Computed values

GaAs (F-43m) with Mg replacing 3.7% of the Ga atoms (8.1×10²⁰ cm⁻³), periodic charge-neutral doping, pristine r2SCAN lattice constants, SOC not included by r²SCAN (remark: not checked against measurements) -> shift of the valence band edge on doping (aligned at the host's cores) 0.068 eV, spectral weight kept by the valence band edge 96 %, share of the valence band edge on Mg 0.6 %, shift of the conduction band edge on doping (aligned at the host's cores) 0.070 eV, spectral weight kept by the conduction band edge 93 %, share of the conduction band edge on Mg 0.1 %
InGaZnO4 (R3m) with Hf on 11.1% of the Ga sites (1.4×10²¹ cm⁻³), crystal with Ga and Zn in separate layers, periodic array of neutral dopants, at the undoped r2SCAN lattice, no spin-orbit coupling by TASK on r2SCAN geometries (remark: not checked against measurements) -> shift of the valence band edge on doping (aligned at the host's cores) -0.069 eV, spectral weight kept by the valence band edge 96 %, share of the valence band edge on Hf 0.2 %, shift of the conduction band edge on doping (aligned at the host's cores) -0.003 eV, spectral weight kept by the conduction band edge 98 %, share of the conduction band edge on Hf 1.2 %
ZnO (space group P6_3mc) doped with 5.9×10²⁰ cm⁻³ of Ge replacing 1.39% of the Zn atoms, periodic charge-neutral doping, pristine r2SCAN lattice constants, SOC not included by r²SCAN (remark: not checked against measurements) -> shift of the valence band edge on doping (aligned at the host's cores) -0.017 eV, spectral weight kept by the valence band edge 94 %, share of the valence band edge on Ge 0.0 %, shift of the conduction band edge on doping (aligned at the host's cores) -0.113 eV, spectral weight kept by the conduction band edge 96 %, share of the conduction band edge on Ge 2.0 %
Ta-substituted 2H-WS<sub>2</sub> (P63/mmc, 3.12% of W replaced, N_Ta = 5.7×10²⁰ cm⁻³), periodically doped bulk layered solid, neutral dopants, cell held at the pristine r2SCAN+rVV10 size and shape, no spin-orbit interaction by r2SCAN on r2SCAN+rVV10 geometries (remark: not checked against measurements) -> shift of the valence band edge on doping (aligned at the host's cores) 0.065 eV, spectral weight kept by the valence band edge 97 %, share of the valence band edge on Ta 2.7 %, shift of the conduction band edge on doping (aligned at the host's cores) 0.029 eV, spectral weight kept by the conduction band edge 98 %, share of the conduction band edge on Ta 0.5 %
Ta-substituted 2H-MoSe<sub>2</sub> (P63/mmc, 3.12% of Mo replaced, N_Ta = 5.0×10²⁰ cm⁻³), periodically doped bulk layered solid, neutral dopants, cell held at the pristine r2SCAN+rVV10 size and shape, no spin-orbit interaction by LAK on r2SCAN+rVV10 geometries (remark: not checked against measurements) -> shift of the valence band edge on doping (aligned at the host's cores) 0.058 eV, spectral weight kept by the valence band edge 96 %, share of the valence band edge on Ta 2.4 %, shift of the conduction band edge on doping (aligned at the host's cores) 0.027 eV, spectral weight kept by the conduction band edge 98 %, share of the conduction band edge on Ta 0.4 %
InAs (F-43m) with a substitutional aluminum concentration of 1.1×10²¹ cm⁻³ (6.25% of the indium sublattice), ordered neutral dopants, r2SCAN+rVV10 lattice parameters of the pristine host, spin-orbit coupling neglected by HSE06 on r2SCAN geometries (remark: not checked against measurements) -> shift of the valence band edge on doping (aligned at the host's cores) -0.041 eV, spectral weight kept by the valence band edge 97 %, share of the valence band edge on Al 0.6 %, shift of the conduction band edge on doping (aligned at the host's cores) 0.017 eV, spectral weight kept by the conduction band edge 100 %, share of the conduction band edge on Al 2.2 %
In2O3 (Ia-3) with Sn on 1.56% of the In sites (4.8×10²⁰ cm⁻³), periodic array of neutral dopants, site beside 6 O, at the undoped r2SCAN lattice, site symmetry -3, no spin-orbit coupling by r²SCAN (remark: not checked against measurements; another form is close in energy, and other methods may prefer it) -> shift of the valence band edge on doping (aligned at the host's cores) -0.016 eV, spectral weight kept by the valence band edge 96 %, share of the valence band edge on Sn 0.0 %, shift of the conduction band edge on doping (aligned at the host's cores) -0.048 eV, spectral weight kept by the conduction band edge 99 %, share of the conduction band edge on Sn 1.2 %
SnO<sub>2</sub> (P42/mnm) with a substitutional chlorine concentration of 1.1×10²¹ cm⁻³ (2.08% of the oxygen positions), periodically repeated neutral impurities of C<sub>2v</sub> symmetry, r2SCAN lattice of the pure host, spin-orbit coupling not included by LAK on r2SCAN geometries (remark: not checked against measurements; another form is close in energy, and other methods may prefer it) -> shift of the valence band edge on doping (aligned at the host's cores) -0.026 eV, spectral weight kept by the valence band edge 95 %, share of the valence band edge on Cl 0.8 %, shift of the conduction band edge on doping (aligned at the host's cores) -0.015 eV, spectral weight kept by the conduction band edge 98 %, share of the conduction band edge on Cl 1.0 %
SiGe (F-43m) with Bi on 1.56% of the Si sites (3.7×10²⁰ cm⁻³), ordered alloy, periodic array of neutral dopants, at the undoped r2SCAN lattice, no spin-orbit coupling by LAK on r2SCAN geometries (remark: not checked against measurements) -> shift of the valence band edge on doping (aligned at the host's cores) -0.010 eV, spectral weight kept by the valence band edge 99 %, share of the valence band edge on Bi 1.5 %, shift of the conduction band edge on doping (aligned at the host's cores) -0.047 eV, spectral weight kept by the conduction band edge 89 %, share of the conduction band edge on Bi 4.2 %
SiGe (F-43m) with a substitutional boron concentration of 1.5×10²¹ cm⁻³ (6.25% of the silicon sublattice), ordered alloy supercell, periodic charge-neutral doping, pristine r2SCAN lattice constants, SOC not included by LAK on r2SCAN geometries (remark: not checked against measurements) -> shift of the valence band edge on doping (aligned at the host's cores) 0.141 eV, spectral weight kept by the valence band edge 99 %, share of the valence band edge on B 3.5 %, shift of the conduction band edge on doping (aligned at the host's cores) 0.121 eV, spectral weight kept by the conduction band edge 99 %, share of the conduction band edge on B 1.4 %
0.463 at.% N-substituted Ge (Fd-3m, impurity density 2.0×10²⁰ cm⁻³), periodically doped with neutral impurities, r2SCAN cell parameters from before doping, excluding SOC, CB edge read at the L point by r²SCAN (remark: not checked against measurements) -> shift of the valence band edge on doping (aligned at the host's cores) -0.024 eV, spectral weight kept by the valence band edge 97 %, share of the valence band edge on N 0.6 %, shift of the conduction band edge on doping (aligned at the host's cores) 0.025 eV, spectral weight kept by the conduction band edge 88 %, share of the conduction band edge on N 0.6 %
R3m InGaZnO<sub>4</sub> with Ti substituted for 6.25% of the In atoms (7.7×10²⁰ cm⁻³), Ga and Zn on separate crystal planes, periodically arranged neutral dopants, cell fixed to the undoped r2SCAN one, spin-orbit interaction omitted by LAK on r2SCAN geometries (remark: not checked against measurements; dopant states pin the Fermi level, so the carrier count is an estimate) -> shift of the valence band edge on doping (aligned at the host's cores) 0.011 eV, spectral weight kept by the valence band edge 99 %, share of the valence band edge on Ti 0.0 %, shift of the conduction band edge on doping (aligned at the host's cores) 0.030 eV, spectral weight kept by the conduction band edge 98 %, share of the conduction band edge on Ti 0.9 %
P-4m2 Si<sub>3</sub>Ge with 2.5×10²⁰ Al atoms/cm³ occupying 2.08% of the Ge positions, ordered alloy supercell, periodic charge-neutral doping, pristine r2SCAN lattice constants, SOC not included by LAK on r2SCAN geometries (remark: not checked against measurements) -> shift of the valence band edge on doping (aligned at the host's cores) 0.060 eV, spectral weight kept by the valence band edge 91 %, share of the valence band edge on Al 1.9 %, shift of the conduction band edge on doping (aligned at the host's cores) 0.026 eV, spectral weight kept by the conduction band edge 99 %, share of the conduction band edge on Al 0.4 %
Sn-doped 3C-SiC (F-43m, 4.5×10²⁰ cm⁻³, 0.926% of Si sites substituted), periodic charge-neutral doping, pristine r2SCAN lattice constants, SOC not included by r²SCAN (remark: not checked against measurements) -> shift of the valence band edge on doping (aligned at the host's cores) 0.004 eV, spectral weight kept by the valence band edge 98 %, share of the valence band edge on Sn 0.9 %, shift of the conduction band edge on doping (aligned at the host's cores) 0.005 eV, spectral weight kept by the conduction band edge 99 %, share of the conduction band edge on Sn 1.3 %
SiGe (F-43m) with Ga replacing 1.56% of the Ge atoms (3.7×10²⁰ cm⁻³), ordered alloy supercell, periodic charge-neutral doping, pristine r2SCAN lattice constants, SOC not included by TASK on r2SCAN geometries (remark: not checked against measurements) -> shift of the valence band edge on doping (aligned at the host's cores) 0.070 eV, spectral weight kept by the valence band edge 97 %, share of the valence band edge on Ga 2.4 %, shift of the conduction band edge on doping (aligned at the host's cores) 0.030 eV, spectral weight kept by the conduction band edge 99 %, share of the conduction band edge on Ga 0.5 %
Nb-substituted 2H-MoS<sub>2</sub> (P63/mmc, 4.17% of Mo replaced, N_Nb = 7.7×10²⁰ cm⁻³), periodically doped bulk layered solid, neutral dopants, cell held at the pristine r2SCAN+rVV10 size and shape, no spin-orbit interaction by TASK on r2SCAN+rVV10 geometries (remark: not checked against measurements) -> shift of the valence band edge on doping (aligned at the host's cores) 0.084 eV, spectral weight kept by the valence band edge 96 %, share of the valence band edge on Nb 2.9 %, shift of the conduction band edge on doping (aligned at the host's cores) 0.028 eV, spectral weight kept by the conduction band edge 95 %, share of the conduction band edge on Nb 0.3 %
P63mc 4H-SiC with 2.78% Sb occupancy of the Si sublattice (1.3×10²¹ cm⁻³), neutral dopants periodically arranged on quasi-cubic sites (4 C neighbors, symmetry 3m), undoped lattice constants from r2SCAN, SOC omitted by TASK on r2SCAN geometries (remark: not checked against measurements; another form is close in energy, and other methods may prefer it) -> shift of the valence band edge on doping (aligned at the host's cores) -0.050 eV, spectral weight kept by the valence band edge 99 %, share of the valence band edge on Sb 1.1 %, shift of the conduction band edge on doping (aligned at the host's cores) -0.132 eV, spectral weight kept by the conduction band edge 99 %, share of the conduction band edge on Sb 7.3 %
SiGe (F-43m) with a substitutional antimony concentration of 1.5×10²¹ cm⁻³ (6.25% of the germanium sublattice), ordered alloy supercell, periodic charge-neutral doping, pristine r2SCAN lattice constants, SOC not included by TASK on r2SCAN geometries (remark: not checked against measurements) -> shift of the valence band edge on doping (aligned at the host's cores) -0.088 eV, spectral weight kept by the valence band edge 99 %, share of the valence band edge on Sb 4.9 %, shift of the conduction band edge on doping (aligned at the host's cores) -0.145 eV, spectral weight kept by the conduction band edge 96 %, share of the conduction band edge on Sb 8.0 %
monoclinic β polymorph of Ga<sub>2</sub>O<sub>3</sub> (C2/m) with O-site H doping (site fraction 2.78%, dopant density 1.6×10²¹/cm³), periodically repeated neutral dopants, site with 3 Ga neighbors (1 tetrahedrally coordinated), r2SCAN lattice constants of the pristine host, site symmetry m, no SOC by r²SCAN (remark: not checked against measurements; another form is close in energy, and other methods may prefer it) -> shift of the valence band edge on doping (aligned at the host's cores) -0.049 eV, spectral weight kept by the valence band edge 90 %, share of the valence band edge on H 0.0 %, shift of the conduction band edge on doping (aligned at the host's cores) 0.172 eV, spectral weight kept by the conduction band edge 93 %, share of the conduction band edge on H 1.8 %
P-4m2 Si<sub>3</sub>Ge with 3.8×10²⁰ As atoms/cm³ occupying 3.12% of the Ge positions, ordered alloy supercell, periodic charge-neutral doping, pristine r2SCAN lattice constants, SOC not included by r²SCAN (remark: not checked against measurements) -> shift of the valence band edge on doping (aligned at the host's cores) -0.026 eV, spectral weight kept by the valence band edge 99 %, share of the valence band edge on As 0.6 %, shift of the conduction band edge on doping (aligned at the host's cores) -0.088 eV, spectral weight kept by the conduction band edge 91 %, share of the conduction band edge on As 5.7 %
InP (F-43m) with Ge on 3.12% of the P sites (6.1×10²⁰ cm⁻³), periodic array of neutral dopants, at the undoped r2SCAN+rVV10 lattice, no spin-orbit coupling by TASK on r2SCAN geometries (remark: not checked against measurements) -> shift of the valence band edge on doping (aligned at the host's cores) 0.191 eV, spectral weight kept by the valence band edge 84 %, share of the valence band edge on Ge 10 %, shift of the conduction band edge on doping (aligned at the host's cores) 0.063 eV, spectral weight kept by the conduction band edge 97 %, share of the conduction band edge on Ge 1.0 %
ZnO (P63mc) with Be on 6.25% of the Zn sites (2.6×10²¹ cm⁻³), periodic array of neutral dopants, at the undoped r2SCAN lattice, no spin-orbit coupling by LAK on r2SCAN geometries (remark: not checked against measurements) -> shift of the valence band edge on doping (aligned at the host's cores) -0.070 eV, spectral weight kept by the valence band edge 87 %, share of the valence band edge on Be 0.0 %, shift of the conduction band edge on doping (aligned at the host's cores) 0.035 eV, spectral weight kept by the conduction band edge 99 %, share of the conduction band edge on Be 1.9 %
Si (Fd-3m) with In on 3.12% of the Si sites (1.5×10²¹ cm⁻³), periodic array of neutral dopants, at the undoped r2SCAN lattice, no spin-orbit coupling by HSE06 on r2SCAN geometries (remark: not checked against measurements) -> shift of the valence band edge on doping (aligned at the host's cores) 0.322 eV, spectral weight kept by the valence band edge 82 %, share of the valence band edge on In 11 %, shift of the conduction band edge on doping (aligned at the host's cores) 0.088 eV, spectral weight kept by the conduction band edge 97 %, share of the conduction band edge on In 3.9 %
P63mc 4H-SiC with 2.78% In occupancy of the C sublattice (1.3×10²¹ cm⁻³), neutral dopant in a periodic supercell, hexagonal site with 4 Si neighbors, undoped r2SCAN lattice parameters, 3m site symmetry, without SOC by TASK on r2SCAN geometries (remark: not checked against measurements; another form is close in energy, and other methods may prefer it) -> shift of the valence band edge on doping (aligned at the host's cores) -0.183 eV, spectral weight kept by the valence band edge 80 %, share of the valence band edge on In 0.7 %, spin splitting of the valence band edge (minority minus majority) 0.010 eV, shift of the conduction band edge on doping (aligned at the host's cores) -0.015 eV, spectral weight kept by the conduction band edge 87 %
2H-WSe<sub>2</sub>:Nb (P63/mmc, 12.5% W-site substitution, [Nb] = 2.0×10²¹ cm⁻³), periodically doped bulk layered solid, neutral dopants, cell held at the pristine r2SCAN+rVV10 size and shape, no spin-orbit interaction by r2SCAN on r2SCAN+rVV10 geometries (remark: not checked against measurements) -> shift of the valence band edge on doping (aligned at the host's cores) 0.174 eV, spectral weight kept by the valence band edge 95 %, share of the valence band edge on Nb 11 %, shift of the conduction band edge on doping (aligned at the host's cores) 0.088 eV, spectral weight kept by the conduction band edge 96 %, share of the conduction band edge on Nb 3.1 %
P63mc 4H-SiC with 6.25% Sn occupancy of the Si sublattice (3.0×10²¹ cm⁻³), neutral dopant in a periodic supercell, hexagonal site with 4 C neighbors, undoped r2SCAN lattice parameters, 3m site symmetry, without SOC by LAK on r2SCAN geometries (remark: not checked against measurements; another form is close in energy, and other methods may prefer it) -> shift of the valence band edge on doping (aligned at the host's cores) 0.176 eV, spectral weight kept by the valence band edge 71 %, share of the valence band edge on Sn 13 %, shift of the conduction band edge on doping (aligned at the host's cores) 0.063 eV, spectral weight kept by the conduction band edge 95 %, share of the conduction band edge on Sn 4.6 %
4H-SiC (P63mc) with P on 0.781% of the Si sites (3.8×10²⁰ cm⁻³), periodic array of neutral dopants, site beside 4 C (quasi-cubic), at the undoped r2SCAN lattice, site symmetry 3m, no spin-orbit coupling by TASK on r2SCAN geometries (remark: not checked against measurements; another form is close in energy, and other methods may prefer it) -> shift of the valence band edge on doping (aligned at the host's cores) -0.012 eV, spectral weight kept by the valence band edge 99 %, share of the valence band edge on P 0.1 %, shift of the conduction band edge on doping (aligned at the host's cores) -0.038 eV, spectral weight kept by the conduction band edge 96 %, share of the conduction band edge on P 1.8 %
3C polytype of SiC (F-43m) with arsenic substituting for 3.12% of the silicon at a dopant density of 1.5×10²¹ cm⁻³, periodic charge-neutral doping, pristine r2SCAN lattice constants, SOC not included by r²SCAN (remark: not checked against measurements) -> shift of the valence band edge on doping (aligned at the host's cores) -0.055 eV, spectral weight kept by the valence band edge 100 %, share of the valence band edge on As 0.6 %, shift of the conduction band edge on doping (aligned at the host's cores) -0.060 eV, spectral weight kept by the conduction band edge 100 %, share of the conduction band edge on As 3.8 %
SnO<sub>2</sub> (P42/mnm) with a substitutional hafnium concentration of 1.1×10²¹ cm⁻³ (4.17% of the tin positions), periodic charge-neutral doping, pristine r2SCAN lattice constants, SOC not included by TASK on r2SCAN geometries (remark: not checked against measurements) -> shift of the valence band edge on doping (aligned at the host's cores) -0.001 eV, spectral weight kept by the valence band edge 100 %, share of the valence band edge on Hf 0.0 %, shift of the conduction band edge on doping (aligned at the host's cores) 0.160 eV, spectral weight kept by the conduction band edge 96 %, share of the conduction band edge on Hf 0.8 %
heavily silicon-doped GaN (P63mc, 2.78% of the gallium replaced, 1.2×10²¹ dopant atoms/cm³), periodic charge-neutral doping, pristine r2SCAN lattice constants, SOC not included by LAK on r2SCAN geometries (remark: not checked against measurements) -> shift of the valence band edge on doping (aligned at the host's cores) -0.046 eV, spectral weight kept by the valence band edge 93 %, share of the valence band edge on Si 0.2 %, shift of the conduction band edge on doping (aligned at the host's cores) -0.070 eV, spectral weight kept by the conduction band edge 99 %, share of the conduction band edge on Si 0.9 %
Ta-substituted 2H-WSe<sub>2</sub> (P63/mmc, 2% of W replaced, N_Ta = 3.2×10²⁰ cm⁻³), periodically doped bulk layered solid, neutral dopants, cell held at the pristine r2SCAN+rVV10 size and shape, no spin-orbit interaction by LAK on r2SCAN+rVV10 geometries (remark: not checked against measurements) -> shift of the valence band edge on doping (aligned at the host's cores) 0.046 eV, spectral weight kept by the valence band edge 97 %, share of the valence band edge on Ta 2.4 %, shift of the conduction band edge on doping (aligned at the host's cores) 0.019 eV, spectral weight kept by the conduction band edge 99 %, share of the conduction band edge on Ta 0.4 %
N-doped Ge (Fd-3m, 3.12 at.% substitutional N, 1.4×10²¹ cm⁻³), periodically doped with neutral impurities, r2SCAN cell parameters from before doping, excluding SOC, CB edge read at the L point by r²SCAN (remark: not checked against measurements) -> shift of the valence band edge on doping (aligned at the host's cores) -0.148 eV, spectral weight kept by the valence band edge 86 %, share of the valence band edge on N 3.5 %